Calculations on the reaction O-H* + Mo(NMe2)4 → O-Mo(NMe2)3* + HNMe2 (first ligand exchange) on silanol-terminated SiO2(101) in the α-cristobalite structure, α_OH = 4.9 OH/nm² (single silanols only) (A = 1.63 nm² per surface cell) with RPBE//r²SCAN+rVV10 (remark: not checked against measurements; a structure isn't fully relaxed) yield an overall reaction energy, from separated reactants to separated products of 0.35 eV.

With HSE06-D3(BJ)//r²SCAN+rVV10 with a ωB97M-V cluster correction, we obtain for the reaction O-H* + Hf(NEtMe)4 → O-Hf(NEtMe)3* + HNEtMe (first ligand exchange) on Si(100)-(2×1) with 0.5 ML OH and 0.5 ML H, one of each per dimer, every OH on the same side of the dimer row (A = 1.18 nm² per surface cell) (remark: not checked against measurements) an overall reaction energy, from separated reactants to separated products of -1.77 eV, a ΔE_rxn from the separated reactants to the adsorbed products, prior to desorption of -2.47 eV and a desorption energy of the gaseous product of 0.70 eV.

With optB88-vdW//rev-vdW-DF2, we obtain for the reaction AlI2* → AlI* + I* on Al/Sc-terminated Al3Sc(111) (remark: this method puts whole depositions too far uphill) a ΔE_r (each adsorbed species calculated separately) of -0.16 eV.

Calculations on the elementary step PH3* + * → PH2* + H* on Mo3Si(110) with Si termination with optB88-vdW//rev-vdW-DF2 (remark: not checked against measurements) yield a ΔE_r (each adsorbed species calculated separately) of 0.27 eV.

Calculations on the reaction SiH2N(CH3)2* → SiHN(CH3)2* + H* on Si-terminated hexagonal MoSi2(10-11) with rev-vdW-DF2 (remark: not checked against measurements; the surface itself rearranges) yield a ΔE_r (each adsorbed species calculated separately) of -0.53 eV.

Calculations on the reaction H2O(g) → OH* + H* (dissociative adsorption; OH goes to the Si atom and H to the C atom) at an atom of a step's edge and the lower terrace's nearest (bare Si and bare C) on otherwise hydrogen-covered (000-1) face of 4H-SiC with bilayer steps (A = 2.62 nm² per surface cell) with rev-vdW-DF2//r²SCAN+rVV10 (remark: not checked against measurements) yield a product energy referenced to the separated reactants of -4.34 eV.

Calculations on MoOCl3(ads) → MoOCl2(ads) + Cl(ads) on the Mo(321) surface with rev-vdW-DF2 (remark: this method puts whole depositions too far uphill) yield a ΔE_r (each adsorbed species calculated separately) of -0.79 eV.

With r²SCAN+rVV10, we obtain for the reaction Ga(CH3)3(g) + H* → Ga(CH3)2* + CH4(g) (exchange with a surface group; the molecule's C atom bonds to the surface group's H atom, and the rest of the molecule stays on the surface) at a surface N adatom on H-terminated GaN(0001)-(2×2) with N adatoms (A = 1.05 nm² per surface cell) (remark: not checked against measurements) an overall reaction energy, from separated reactants to separated products of -0.89 eV, a ΔE_rxn from the separated reactants to the adsorbed products, prior to desorption of -1.16 eV and a desorption energy of the gaseous product of 0.27 eV.

With optB88-vdW//r²SCAN+rVV10, we obtain for the reaction MoOCl4 → MoOCl3* + Cl* on bare Co(0001) (0.84 nm² cell) (remark: not checked against measurements) an energy change from isolated reactants to adsorbed products, surface annealed of -3.90 eV.

Calculations on the reaction SiH3OCH(CH2N(CH3)2)(CH3)* → dmap* + SiH3* on Ni(111) (dmap: 1-dimethylamino-2-propoxide) with r²SCAN+rVV10//rev-vdW-DF2 (remark: not checked against measurements) yield a ΔE_r (each adsorbed species calculated separately) of -2.23 eV.

With rev-vdW-DF2, we obtain for the reaction Al(CH3CH(CH2)CH3)2(N(CH3)2)* → Al(CH3CH(CH2)CH3)2* + N(CH3)2* on Al-terminated Al3Ta(110) (remark: this method puts whole depositions too far uphill) a ΔE_r (each adsorbed species calculated separately) of 0.22 eV.

Calculations on the reaction Si-OH + HCl → Si-Cl + H2O of one molecule with one Si-OH bond in amorphous SiO2 containing one OH for every six silicon atoms (simulated as Si36O75H6) (at a representative 1.62 Å Si–O bond, with the attacked Si coordinated by 4 O, and the leaving O by 1 H and 1 Si at 122° to that bond) with rev-vdW-DF2 on r²SCAN+rVV10 geometries (remark: the same calculation in r2SCAN+rVV10 missed its lab check on reaction energies; the glass is a bond-switching model) yield an E(reacted glass) + E(gas-phase by-product) − E(pristine glass) − E(gas-phase reactant) of 0.34 eV.

With HSE06-D3(BJ)//r²SCAN+rVV10, we obtain for the reaction B (adatom) + Si (top layer) → B (top layer) + Si (adatom) (an adatom's exchange into the top layer) on adsorbate-free Si0.5Ge0.5(001)-(2×1) with its in-plane lattice constrained to that of Si (−2.0%) (A = 2.36 nm² per surface cell) (remark: not checked against measurements; its electronic state is in doubt; one random arrangement of the alloy) a reaction energy (negative = exothermic) of -0.39 eV and a ΔE_rxn, product at the best site found of -0.67 eV.

Calculations on the loss of one H atom from adsorbed CH3CHCH to the Al/Rh-terminated RhAl(110) surface, leaving CH3CCH* and H* with RPBE//rev-vdW-DF2 (remark: not checked against measurements) yield a ΔE_r (each adsorbed species calculated separately) of -0.30 eV.

With r²SCAN+rVV10//rev-vdW-DF2, we obtain for the NH2* + O* → NH* + OH* step on the (111) surface of Cu (remark: not checked against measurements) a ΔE_r (each adsorbed species calculated separately) of -0.21 eV.

With HSE06-D3(BJ)//r²SCAN+rVV10, we obtain for the reaction O-H* + Hf(OtBu)4 → O-Hf(OtBu)3* + tBuOH (Hf(OtBu)4 = tetrakis(tert-butoxo)hafnium) on native oxide of tungsten, modeled as amorphous WO3 with 4.1 OH per nm² (A = 1.46 nm² per cell) (remark: not checked against measurements; one patch of a glass that a learned potential made) a reaction energy from the separated reactants to the adsorbed products of -2.03 eV, an energy of the separated products relative to the separated reactants of -0.92 eV and a desorption energy of the gaseous by-product of 1.11 eV.